Simulation summary

Calculations on a (100) slab of Ca2CuFeO3S (thickness ~8 Å, Al replacing the outermost Fe atoms) with optPBE-vdW yield a N(E) within ~0.2 eV of EF of 0.189 states/eV per atom, an electron spin polarization in an energy window around EF of -54.77 % and a maximum local spin moment of 2.995 Bohr magnetons.

With SCAN+rVV10, we obtain for neutral Ar in an interstitial position (Ar_i) in tetragonal ZrRh5Si (P4/mmm) (28-atom cell, chemical potentials of the pure elements) (remark: doubtful: it includes the strain energy of another functional's geometry) a ΔEf of 6.68 eV.

With DFT (PBEsol), we obtain for trigonal TiNb3C2P2(11-20) (P3m1) (t_film = 4.9 Å) an electron work function of 4.18 eV.

Calculations on a Fe atom occupying a Ta lattice site (FeTa) in trigonal tantalum disilicide (P3112) (substitution level 1/9) with hybrid DFT (HSE06) yield a N(E) within ~0.4 eV of EF of 0.212 states/eV per atom.

With hybrid DFT (HSE06), we obtain for monoclinic MgCdTe2(010) (C2/m) (t_film = 8.4 Å) a CBM depth below vacuum of 4.38 eV.

Calculations on Ni substituting for Rh in NaRhSe2 (R-3m) (1 in 7) with DFT (r2SCAN) yield a calculated widest DOS gap near the Fermi level EF of 0.502 eV and a calculated E_LUMO − E_HOMO of 0.000 eV.

With r2SCAN+SOC, we obtain for In substituting for Pt in Pt2Si (I4/mmm) (1 in 16) a N(E) within ~0.4 eV of EF of 0.320 states/eV per atom.

With sX-LDA, we obtain for rhombohedral CsBiSTe(11-20) (R3m) (t_film = 13.0 Å) a CBM depth below vacuum of 2.51 eV.

With optB86b-vdW, we obtain for monoclinic silica(001) (P21/c) (t_film = 12.3 Å) a CBM depth below vacuum of 2.76 eV. When SiO2 (phase not stated) is measured, the electron affinity is 0.9 eV.

Calculations on tetragonal TiRu4Ge3(100) (I4/mmm) (t_film = 4.2 Å) with hybrid DFT (HSE06) (remark: doubtful: it includes the strain energy of another functional's geometry) yield a surface energy per unit area of 1.95 J/m².

Calculations on cubic YbTl3 (Pm-3m) with DFT (r2SCAN) yield a lattice parameter along the a axis of 4.761 Å, a D_calc of 12.10 g/cm3, a mean distance to the closest neighbouring atom of 3.367 Å and a minimum interatomic distance of 3.367 Å.

Calculations on hexagonal TaSn2(0001) (P6422) (t_film = 14.8 Å) with PET-MAD-S 1.6 (machine-learned potential) yield a surface energy per unit area of 1.20 J/m².

With DFT-LDA, we obtain for a neutral vacant Al site (VAl) (next to 8 Al, 2 Cu and 2 Ta) in monoclinic TaMoCuAl8 (Cm) (33-atom simulation cell) a N(E) within ~0.4 eV of EF of 0.335 states/eV per atom.

Calculations on monoclinic ZrSn2Se3Te3 (Cm) with rVV10 yield a lattice parameter along the a axis of 6.936 Å, a unit-cell parameter b of 3.999 Å, a c-axis length of 19.16 Å, a D_calc of 5.927 g/cm3, a mean distance to the closest neighbouring atom of 2.870 Å and a mean separation ⟨d⟩ between tin and its 6 closest neighbors of 2.853 Å.

With BEEF-vdW, we obtain for tetragonal RuCo2Ni (P4/mmm) a N(E) within ~0.4 eV of EF of 1.290 states/eV per atom, an electron spin polarization in an energy window around EF of -12.04 % and a maximum local spin moment of 1.625 Bohr magnetons.

With HSEsol, we obtain for tetragonal CsAuC2(110) (P4/mmm) (t_film = 13.4 Å) (remark: doubtful: it includes the strain energy of another functional's geometry) a surface energy per unit area of 0.13 J/m².